[r2SCAN+rVV10] one NO molecule on free-standing monolayer h-BN with a ten-atom hole (two fused rings) whose 8 rim atoms each carry one H, the relaxed defect's two sides differ, and one is called the upper, at the transition state for passing through: height of its centre of mass above the sheet's mid-plane = 0.06 Å, radial distance of the mass center from the surface normal through the defect center = 0.22 Å, acute angle between the line from the molecule's N to its O and the sheet's normal = 6 degrees, sum of the net atomic Bader charges in the molecule = -0.03 e, shortest interatomic distance between the molecule's oxygen and the sheet's hydrogen = 2.26 Å, shortest interatomic distance between the molecule's nitrogen and the sheet's hydrogen = 2.41 Å